DFT-HSE06 predicts that a Sn-for-In substitution next to an O interstitial in c-In₂O₃ (charge 0, spin 1/2, on the In site with 6 O at a mean 2.19 Å, about C1 symmetry, nucleus: In with 6 O at 2.13 to 2.31 Å, 3.17 Å from the atom with the most spin) (remark: this charge is never the stable one; the isotropic part lacks core polarization) has an A_iso(¹¹⁵In) of -54.7 MHz and a ¹¹⁵In dipolar hyperfine coupling T (A∥ = A_iso + 2T) of -1.22 MHz.